DFT results

| Compound | Space group | Case | Theory | Remark | Result |
|---|---|---|---|---|---|
| Si-I | - | interstitial Mo (Mo_i), charge +1, spin 1/2, about C3v symmetry, nucleus: Si with 4 Si at 2.35 to 2.36 Å, 4.5 Å from the atom with the most spin, mean of 6 alike | r2SCAN on HSE06 geometries | sensitive to the k-mesh; the isotropic part lacks core polarization | ²⁹Si a_iso 3.67 MHz; silicon-29 dipolar hyperfine coupling constant (A∥ − A_iso)/2 0.39 MHz |
| an isolated pair of neutral Sn and Ir atoms | - | lowest electronic state found, relative to the separate atoms | scalar-relativistic PBE0 | not checked against measurements | interaction energy ΔE_int at 0.9 Å 477.3 eV; interaction energy ΔE_int at 1 Å 301.8 eV |
| Co | Fm-3m, cubic | suspended (100)-oriented film, 0.69 nm in thickness,, 4 monolayers, 300 K, transport along [001] | GGA-PBEsol | not checked against measurements; a lower magnetic state may have been missed | conductance per unit width in the ballistic limit 14.1 G₀/nm; ballistic conductance per unit cross-sectional area 1.58 ×10¹⁵ S/m²; per-area ballistic conductance ratio (G/A)/(G/A)_bulk 0.904; conductivity relative to bulk at the same constant relaxation time 0.945; ratio of majority-spin to total ballistic conductance 33 % |
| bare (-111) surface of the monoclinic polymorph of HfO2 | - | ordered monolayer of the thiol C10H5F17S (R-SH → RS* + H*, R = 1H,1H,2H,2H-perfluorodecyl, H* on a surface anion), Γ = 3.44 molecules nm⁻², 3/cell | rev-vdW-DF2 | this kind of calculation missed its lab check; such changes were mostly too negative; protons moved, so the layer isn't quite the equation's product | ΔWF upon coating (vacuum-level offset, band bending not included) 0.06 eV |
| gas-phase conversion of MoOCl4 to MoO(OOH)Cl3 via protonolysis by H2O2 with release of HCl | - | - | transition-state theory with Eckart tunneling on ωB97M-V//ωB97X-D3(BJ) | this method missed its lab check on rates | log₁₀ reaction probability per collision (100 °C, high-pressure limit) -8.5; log₁₀ reaction probability per collision (200 °C, high-pressure limit) -7.8; log₁₀ reaction probability per collision (300 °C, high-pressure limit) -7.3; log₁₀ reaction probability per collision (400 °C, high-pressure limit) -6.9 |
| hydrolytic breaking of the Si-Si bond by aqueous acid (H3O⁺) in silicon modeled as the cluster Si(SiH3)(OH)2-SiH3 | - | 3 extra explicit H2O, [etchant] = 1 M, associative alternative to the lowest pathway found | LC-ωPBE-D3(BJ)/SMD//B3LYP-D4 | this method missed its lab check; probably too high, as the hydronium must stay beside the bond | activation free energy at 25 °C (largest rise from the reactants or any earlier minimum) 163.9 kJ/mol |
| Si-Br cleavage by H2O(l) in SiH3-Br | - | in neat water with 3 additional explicit waters, associative route | ωB97M-V/SMD//B3LYP-D4 | this method missed its lab check | electronic energy of the reactant complex relative to the isolated reactants -12.7 kJ/mol; ΔE_el(separated reactants → intermediate adduct) -36.9 kJ/mol; electronic energy of TS2 (Si-Br bond cleavage and H transfer) relative to the separated reactants -23.7 kJ/mol; electronic energy of the exit-channel complex relative to the separated-reactant asymptote -58.9 kJ/mol |
| β-phase Si3N4 (0001) facet with areal densities [Cl] = 6.0 nm⁻² and [NH] = 6.0 nm⁻² | - | reaction Cl* + SiMe3(NMe2) → NMe2* + SiMe3Cl (SiMe3(NMe2) = (dimethylamino)trimethylsilane), slab cell with a surface area of 1.50 nm² | HSE06-D3(BJ)//r2SCAN+rVV10 | r2SCAN+rVV10 missed its lab check on barriers; the saddle covers only part of the step | activation energy E_a referenced to the adsorbed state 3.83 eV; TS energy relative to separated reactants 3.34 eV |
| InGaZnO4 in a low-density amorphous state at 4.75 g/cm³ | - | O atom (bonded to 3 Ga; to 3 Ga and 1 Zn without the defect; 3.82 Å from the defect) at an O vacancy holding one H (charge -1; as H on metal; the missing O was bonded to 2 In and 1 Ga; nearest metals Ga at 1.9 Å, In at 2.0 Å, In at 2.2 Å, Zn at 3.3 Å and Zn at 3.4 Å) | r²SCAN | such values missed their lab check; a learned potential made the glass; the structure isn't a minimum in HSE06; metals trap two of the electrons, and in HSE06 such forms are almost never as stable as charge +1 | ¹⁷O C_Q 5.51 MHz; quadrupolar asymmetry parameter η_Q 0.46 |
| Hf0.5Zr0.5O2, tetragonal, S.G. P42/nmc, 25% of cation sites occupied by Ce | - | stress-free, Hf12Zr12Ce8O64 SQS supercell, one configuration | r2SCAN+rVV10 | - | average volume per cation 35.11 Å3 |
| reaction Ti(N(CH3)2)3(Cp)* + H* → Ti(N(CH3)2)2(Cp)* + HN(CH3)2* on Si-terminated C54-TiSi2(111) | - | - | rev-vdW-DF2 | this method puts whole depositions too far uphill | ΔE of reaction with adsorbates at infinite separation -0.79 eV |
| OSG (SiCOH) with two methyl groups per three Si atoms (modeled as Si27C18O45H54) | - | one NH3 molecule, in one cell's bottleneck (nearest atom of the empty glass 1.89 Å from its center), at the TS, where the tightest contact is H···H at 1.87 Å | r2SCAN+rVV10 | the glass is a bond-switching model; a lower path may be missing | QTAIM charge of the molecule 0.00 e; max. bond length (molecule) 1.018 Å; largest shift in position of a host atom 0.69 Å; distortion energy of the glass matrix 0.37 eV |
| clean α-Al2O3(0001) | - | Cl atom (in Cl2HSi; bonded to Si, and to Al of the surface; one of 2 alike) of reacted SiHCl3 (split into Cl2HSi (on Al and O) and Cl (on Al)), θ = 0.73 nm⁻² | r2SCAN ΔSCF on r2SCAN+rVV10 geometries | not checked against measurements; other products may be lower | ΔBE(Cl 2p3/2) vs. Cl bonded to Si in SiHCl3(g) -0.67 eV; Cl 2p3/2 binding-energy shift excluding final-state relaxation, relative to Cl bound to Si in gaseous SiHCl3 0.54 eV; final-state contribution to the Cl 2p3/2 core-level shift relative to Cl bonded to Si in gas-phase SiHCl3 -1.21 eV |
| antipolar orthorhombic (Pbca) HfO2 with Ce on 25% of the cation sites | - | stress-free, one quasi-random Hf24Ce8O64 cell | r²SCAN | - | smallest of the three pseudocubic lattice parameters 5.137 Å; intermediate pseudocubic lattice parameter 5.172 Å; longest pseudocubic lattice parameter 5.308 Å |
| CuAu-I ordered GaInAs2 | P-4m2, tetragonal | Si-for-Ga substitution complexed with interstitial H (Si_Ga–H_i), In and Ga in alternate (001) planes (the real alloy is mostly random), charge 0, Cs symmetry, local vibrational mode: the highest of 5, mainly a stretch of Si-H | RPBE at r2SCAN's lattice | - | harmonic wavenumber for a supercell of 64 lattice sites with single-k-point sampling 1892 cm⁻¹ |
| otherwise clean Ge(001)-2×1 with one B atom as the first atom's dimer partner | - | reaction H* + H* → H2(g) (recombinative desorption) at neighbouring atoms of two dimers in one row (Ge-H and Ge-H), lateral cell area of 2.56 nm² | r2SCAN+rVV10 | - | TS distance between the two H atoms that become bonded 1.00 Å; TS bond length of the shorter of the two Ge–H bonds that are cleaved 1.86 Å; R(Ge-H) in the transition-state geometry, longer of the two bonds broken 1.89 Å; lower bound on the magnitude of the imaginary frequency at the transition state 682 cm⁻¹ |
| gas-phase dissociative electron attachment e⁻ + ZnMe(OSiMe3) → Zn(OSiMe3)⁻ + CH3 | - | - | PBE0-D3(BJ)//ωB97X-D3(BJ) | not checked against measurements | thermodynamic energy threshold E_thr at 0 K 1.32 eV |
| O-site vacancy in 1:5 In:Ga amorphous oxide (cation atomic ratio) | - | average over sites | HISS + transition-state theory with r2SCAN prefactors | a learned potential made the glass; not checked against measurements | base-10 logarithm of the transition-state-theory rate (per second) for the lowest-barrier vacancy hop, q = +2, 100 °C 2.3; base-10 logarithm of the transition-state-theory rate (per second) for the lowest-barrier vacancy hop, q = +2, 250 °C 5.4; base-10 logarithm of the transition-state-theory rate (per second) for the lowest-barrier vacancy hop, q = +2, 400 °C 7.1 |
| reaction Ru(C2H5)Cp(CO)2* → Ru(cyclo[CCHCHCHCH])(C2H5)(CO)2* + H* on Ru(0001) precovered with 10.1 O per nm² | - | lateral cell area: 1.59 nm² | RPBE//rev-vdW-DF2 | it binds differently on the clean surface | change in apparent activation energy relative to the clean surface, both measured from the gas phase 1.67 eV |
| amorphous InGaO_x (In/Ga = 1/1) | - | Ga atom (bonded to 5 O; to 4 O without the defect; 3.46 Å from the defect) at an O vacancy (charge +2; the missing O was bonded to 3 In; nearest metals In at 1.9 Å, In at 2.3 Å, In at 2.4 Å, In at 3.1 Å and Ga at 3.2 Å) | r²SCAN | not checked against measurements; a learned potential made the glass; without the cell's charged background, about 0.2 eV higher per unit of positive charge; with the core hole its sign may differ | initial-state Ga 1s core-level binding energy shift relative to the Ga average in the defect-free film 0.05 eV; Ga 1s binding energy shift in the initial-state approximation, relative to the same atom without the defect -0.14 eV |
| reaction Ni(iPr-amd)* + H* → Ni* + HiPr-amd* on Al/Ni-terminated NiAl(110) | - | HiPr-amd: N,N'-diisopropylacetamidine, iPr-amd: N,N'-diisopropylacetamidinate | RPBE//rev-vdW-DF2 | this method puts whole depositions too far uphill | ΔE of reaction with adsorbates at infinite separation 0.24 eV |
| additional Cl atom in a-Ti42Si8N50 | - | in one cell, at the most stable site, with nearby atoms Si 2.16, Ti 2.55, Ti 3.09 Å away | r²SCAN | a most stable site has a host atom moved to another place, and a lower one may have been missed; a learned potential made the glass | partial charge on chlorine from Bader analysis -0.81 e; est. partial vol. of Cl 10.9 Å3; maximum host-atom displacement (N atom) 2.69 Å |
| gaseous ZrCpBr | - | name: bromo(cyclopentadienyl)zirconium | ωB97M-V without VV10//ωB97X-D3(BJ) | - | permanent dipole moment (PDM) 3.69 D |
| aqueous cleavage of the Hf-O bond of Hf(OH)3-OSi(OH)3 (a cluster model of a silicate of Hf) by acid hydrolysis with H3O⁺ | - | microsolvated by 3 additional H2O, c(etchant) = 1 mol/L, bond hydrolysis | ωB97M-V/SMD//B3LYP-D4 | this method missed its lab check; includes the metal's uptake of water; the metal may hold too few waters; forms with a further bridge, which can be much lower, were left out | G_rel of the reactant complex (RC) at 25 °C, with the infinitely separated reactants set to zero -65.5 kJ/mol; Gibbs energy of the activated complex for hafnium–oxygen bond rupture minus that of the isolated reactants at 25 °C 1.0 kJ/mol; relative free energy of the product complex (PC) at 25 °C, with the sum of the isolated reactants set to zero -44.3 kJ/mol |
| methyl-terminated amorphous SiO2 with residual OH (2.8 Si-CH3 and 1.4 OH per nm²), a model of SiOCH | - | reaction Mo(C6H6)2 → Mo(C6H6)* + C6H6, slab cell with a surface area of 1.45 nm² | optB88-vdW//r2SCAN+rVV10 | not checked against measurements; a structure isn't fully relaxed; one patch of a glass that a learned potential made; the slab may have a lower form | energy of the separated products relative to the separated reactants 1.97 eV |
| In–O bond-breaking reaction of In(OH)2(H2O)-OIn(OH)2(H2O) (In2O3 cluster model) in water with NH2OH as the O-nucleophile | - | 3 additional explicit waters, etchant concentration 1 mol/L, via initial coordination of the entering group to the metal | PBE0-D3(BJ)/SMD//B3LYP-D4 | this method missed its lab check; in ωB97M-V/SMD it lies below a neighboring minimum, so is no barrier from that side; includes the metal's uptake of water; the metal may hold too few waters; forms with a further bridge, which can be much lower, were left out | G(TS2) − G(separated reactants) for H transfer at 25 °C -29.8 kJ/mol |
| clean (100) facet of the cubic polymorph of TaN (distorted structure) | - | O atom (bonded to C, and to Ta of the surface; O-C 1.20 Å, O-surface Ta 2.27 Å; one of 2 alike) of intact adsorbed Mo(CO)6, θ = 0.65 nm⁻² | r2SCAN+rVV10 | the thin slab distorts; the surface is metastable, as it has a lower form | vertical distance above the highest heavy atom of the adsorbate-free surface 1.6 Å |
| Al(Me-amd)(C2H5)2 adsorbed on Al/Rh-terminated RhAl(110) | - | Me-amd: N,N'-dimethylacetamidinate | detailed balance with unit sticking on rev-vdW-DF2 | this method missed its lab check on binding energies | log10 of the desorption rate constant in s⁻¹ at 200 °C 2.6; log10 of the desorption rate constant in s⁻¹ at 300 °C 5.9; log10 of the desorption rate constant in s⁻¹ at 400 °C 8.1 |
| amorphous InGaZnO_x (In/Ga/Zn molar ratio 2/2/1) | - | O atom (bonded to 3 Ga; 3.52 Å from the defect) at interstitial H (charge -1; as H on metal; nearest metals In at 2.0 Å, Ga at 2.1 Å, In at 2.2 Å, Ga at 2.6 Å and Ga at 3.0 Å) | HSE06 on r2SCAN geometries | such values missed their lab check; a learned potential made the glass; usually not the lowest form at this charge | ¹⁷O C_Q 5.46 MHz |
| H at an interstitial site in amorphous In-Ga-Zn oxide (In:Ga:Zn = 1:1:2 at. ratio) | - | q = +1, H attached to an O that binds Ga at 1.89 Å and 1.93 Å, with the second-nearest O 1.74 Å from H | r²SCAN | a learned potential made the glass; this method's wavenumbers just missed their lab check | harmonic wavenumber of the O–H stretching mode 3182 cm⁻¹; O–H bond length 0.993 Å; Q_B(H) 0.63 e |
| cubic GaP | - | Si-for-P substitution (Si_P), net charge -1 e | GGA-PBEsol | - | onsite force constant Φ_ii of the silicon atom along any direction 13.5 eV/Å² |
| polar orthorhombic (space group No. 29) HfO2 with Sn on 3.12% of cation sites and uncompensated V_O on 3.12% of the O sublattice | - | 0 GPa, one Hf31SnO62 quasirandom supercell, spatially uniform +P to −P switching, cross-plane oxygen motion through Pbcm | r2SCAN+rVV10 | this method missed its lab check; real films switch at far lower fields | homogeneous-switching coercive field from the path's steepest slope, forward 21.0 MV/cm; ideal coercive field from the steepest point of the switching energy profile, backward 14.6 MV/cm |